First-principles data

[DFT-r2SCAN] Ca₃ScAlSb₄ (space group Pnnm): D_calc = 4.33 g/cc, E_compound − E_competing phases = 66 meV/atom, cohesive energy (E_coh) = 3.65 eV atom⁻¹
[r²SCAN+rVV10] Rh2ZrS5 (space group P-1): cell volume per atom = 19 Å³ per atom